r²SCAN gives orthorhombic AgCaF5Sr (P2_12_12_1) a heat of formation of -3.43 eV/atom. r²SCAN predicts that hexagonal BO4SrY (P-62m) has a heat of formation of -3.25 eV/atom. r²SCAN gives rhombohedral Cu7O3 (R-3) a heat of formation of -0.41 eV/atom. r2SCAN+rVV10 gives YAl3Se6 (P2) a heat of formation of -1.26 eV/atom. r²SCAN predicts that tetragonal AsCo4Mn2Si (I4_1/amd) has a heat of formation of -0.35 eV/atom. GGA-PBEsol gives tetragonal AlFe4Nb2Ti (P4/mmm) a heat of formation of -0.31 eV/atom. r2SCAN+rVV10 gives monoclinic As3ScW (P2_1/m) a heat of formation of -0.61 eV/atom. r2SCAN+rVV10 gives monoclinic As5MoTi2 (Cm) a heat of formation of -0.57 eV/atom. r2SCAN+rVV10 predicts that orthorhombic Ga3S4 (Pnnm) has a heat of formation of -0.79 eV/atom. r²SCAN predicts that orthorhombic S4V3 (Pnnm) has a heat of formation of -1.20 eV/atom. r2SCAN+U gives monoclinic Cu2MnO6Ti (P2/m) a heat of formation of -1.83 eV/atom. r2SCAN+rVV10 gives triclinic Cu5S4Te (P-1) a heat of formation of -0.24 eV/atom. r²SCAN gives triclinic NbSrTe5W (P-1) a heat of formation of -0.72 eV/atom. r²SCAN gives trigonal B4Tl2Zr3 (P-3m1) a heat of formation of -0.67 eV/atom. r²SCAN predicts that tetragonal Mg2O3Zr (P-4m2) has a heat of formation of -2.89 eV/atom. r2SCAN+rVV10 predicts that monoclinic IrSe5Y2 (C2) has a heat of formation of -1.29 eV/atom.